First-principles data

formula  symmetry  system  theory  remark  result
tetragonal (P42/nmc) HfO2 with Y on 12.5% of the cation sites and Nb on 12.5% of the cation sites  -  stress-free, one quasi-random Hf24Y4Nb4O64 cell  HSE06 on r2SCAN+rVV10 geometries  not checked against measurements  calculated energy band gap (counting any defect levels) 4.8 eV
diamond cubic Si  Fd-3m  Ga on Si's site next to interstitial Fe, charge 0, spin 3/2, about C3v symmetry, nucleus: Si with 4 Si at 2.35 to 2.36 Å, 4.58 Å from the atom with the most spin, mean of 3 alike  HSE06  the isotropic part lacks core polarization  smallest-magnitude principal value of the ²⁹Si hyperfine tensor -2.45 MHz; ²⁹Si principal hyperfine coupling constant (intermediate in magnitude) -2.56 MHz; ²⁹Si HF tensor principal value Aii (largest in magnitude) -3.60 MHz